[PBE0-D3(BJ)//ωB97X-D3(BJ)] VO2 + Br channel of gas-phase VO2Br dissociation (remark: not checked against measurements): energy required to break the bond at T = 0 K = 3.55 eV
[B2GP-PLYP-D3(BJ)//ωB97X-D3(BJ)] the gas-phase dissociation InMe(O2CH) → InMe + O2CH (remark: not checked against measurements): energy required to break the bond at T = 0 K = 3.10 eV
[B2GP-PLYP-D3(BJ)//ωB97X-D3(BJ)] the gas-phase dissociation SiCpCl3 → SiCpCl2 + Cl (remark: not checked against measurements): energy required to break the bond at T = 0 K = 4.70 eV
[PBE0-D3(BJ)//ωB97X-D3(BJ)] gas-phase dissociation MoO2Cl2(SMe2) → MoOCl2(SMe2) + O (remark: not checked against measurements; a ground state's spin is unsure): energy required to break the bond at T = 0 K = 5.36 eV
[ωB97M-V//ωB97X-D3(BJ)] the gas-phase dissociation CHF2CF2CHF2 → CHF2CFCHF2 + F, parent molecule: 1,1,2,2,3,3-hexafluoropropane (remark: not checked against measurements): energy required to break the bond at T = 0 K = 5.03 eV
[r2SCAN-D4//ωB97X-D3(BJ)] NbCl + F channel of gas-phase NbFCl dissociation (remark: not checked against measurements): energy required to break the bond at T = 0 K = 6.42 eV
[r2SCAN-D4//ωB97X-D3(BJ)] gas-phase dissociation GaMe(PH3) → GaMe + PH3 (remark: not checked against measurements): energy required to break the bond at T = 0 K = 0.15 eV
[ωB97M-V//ωB97X-D3(BJ)] gas-phase dissociation HfF(NMe2)3 → HfF(NMe2)2 + NMe2 (remark: not checked against measurements): energy required to break the bond at T = 0 K = 4.12 eV
[B2GP-PLYP-D3(BJ)//ωB97X-D3(BJ)] AlBr2 + F channel of gas-phase AlFBr2 dissociation (remark: not checked against measurements): energy required to break the bond at T = 0 K = 6.47 eV
[r2SCAN-D4//ωB97X-D3(BJ)] gas-phase dissociation SbMe2(iPr) → SbMe(iPr) + CH3 (remark: not checked against measurements): energy required to break the bond at T = 0 K = 2.31 eV
[ωB97M-V//ωB97X-D3(BJ)] MoClBr + O channel of gas-phase MoOClBr dissociation (remark: not checked against measurements): energy required to break the bond at T = 0 K = 6.51 eV
[PBE0-D3(BJ)//ωB97X-D3(BJ)] AlH(NH2) + H channel of gas-phase AlH2(NH2) dissociation (remark: not checked against measurements): energy required to break the bond at T = 0 K = 3.44 eV
[B2GP-PLYP-D3(BJ)//ωB97X-D3(BJ)] gas-phase dissociation Hf(OMe)4(CO) → Hf(OMe)3(CO) + OCH3 (remark: not checked against measurements): energy required to break the bond at T = 0 K = 4.55 eV
[CCSD(T)//ωB97X-D3(BJ)] bond scission in a free W(CO)3 molecule to form W(CO)2 and CO (remark: not checked against measurements): energy required to break the bond at T = 0 K = 2.77 eV
[CCSD(T)//ωB97X-D3(BJ)] MoBr3 + O channel of gas-phase MoOBr3 dissociation (remark: not checked against measurements; some of this molecule's thresholds have a large triples correction): energy required to break the bond at T = 0 K = 6.21 eV
[PBE0-D3(BJ)//ωB97X-D3(BJ)] gas-phase dissociation CF3CHFCF3 → i-C3F7 + H, parent molecule: 1,1,1,2,3,3,3-heptafluoropropane (remark: not checked against measurements): energy required to break the bond at T = 0 K = 4.13 eV
[ωB97M-V//ωB97X-D3(BJ)] gas-phase dissociation AlMe(OMe) → Al(OMe) + CH3 (remark: not checked against measurements): energy required to break the bond at T = 0 K = 1.24 eV
[CCSD(T)//ωB97X-D3(BJ)] bond scission in a free WCl(NH2) molecule to form WCl and NH2 (remark: not checked against measurements; a ground state's spin is unsure): energy required to break the bond at T = 0 K = 4.18 eV
[PBE0-D3(BJ)//ωB97X-D3(BJ)] gas-phase dissociation Ir(MeCp)(C2H4)2 → Ir(C2H4)2 + MeCp (remark: not checked against measurements): energy required to break the bond at T = 0 K = 3.73 eV
[PBE0-D3(BJ)//ωB97X-D3(BJ)] AlO + Br channel of gas-phase AlOBr dissociation (remark: not checked against measurements): energy required to break the bond at T = 0 K = 3.64 eV
[ωB97M-V//ωB97X-D3(BJ)] SeF2 + F channel of gas-phase SeF3 dissociation (remark: not checked against measurements): energy required to break the bond at T = 0 K = 2.66 eV
[PBE0-D3(BJ)//ωB97X-D3(BJ)] reaction TaS(g) → Ta(g) + S(g) (remark: not checked against measurements; includes a large, rough spin-orbit shift; a ground state's spin is unsure; an atom's spin-orbit lowering may be too small): energy required to break the bond at T = 0 K = 5.44 eV
[PBE0-D3(BJ)//ωB97X-D3(BJ)] reaction TiS(g) → Ti(g) + S(g) (remark: not checked against measurements; a ground state's spin is unsure): energy required to break the bond at T = 0 K = 4.91 eV
[PBE0-D3(BJ)//ωB97X-D3(BJ)] gas-phase dissociation TeMe(SiH3) → TeMe + SiH3 (remark: not checked against measurements): energy required to break the bond at T = 0 K = 2.58 eV
[PBE0-D3(BJ)//ωB97X-D3(BJ)] the gas-phase dissociation Au(PH3) → Au + PH3 (remark: not checked against measurements): energy required to break the bond at T = 0 K = 0.92 eV
[B2GP-PLYP-D3(BJ)//ωB97X-D3(BJ)] bond scission in a free Al(SiH3)Cl molecule to form AlCl and SiH3 (remark: not checked against measurements): energy required to break the bond at T = 0 K = 1.03 eV
[B2GP-PLYP-D3(BJ)//ωB97X-D3(BJ)] bond scission in a free SiH(OH)2 molecule to form SiH(OH) and OH (remark: not checked against measurements): energy required to break the bond at T = 0 K = 3.98 eV
[B2GP-PLYP-D3(BJ)//ωB97X-D3(BJ)] CrOF + F channel of gas-phase CrOF2 dissociation (remark: not checked against measurements; spin-contaminated): energy required to break the bond at T = 0 K = 4.96 eV
[r2SCAN-D4//ωB97X-D3(BJ)] the gas-phase dissociation B(SH) → B + SH (remark: not checked against measurements): energy required to break the bond at T = 0 K = 4.07 eV
[PBE0-D3(BJ)//ωB97X-D3(BJ)] the gas-phase dissociation HfF(NMe2)3 → Hf(NMe2)3 + F (remark: not checked against measurements): energy required to break the bond at T = 0 K = 6.91 eV
[ωB97M-V//ωB97X-D3(BJ)] the gas-phase dissociation GeHI3 → GeHI2 + I (remark: not checked against measurements): energy required to break the bond at T = 0 K = 2.43 eV
[ωB97M-V//ωB97X-D3(BJ)] gas-phase dissociation SiF3(OiPr) → SiF3 + OiPr (remark: not checked against measurements): energy required to break the bond at T = 0 K = 5.50 eV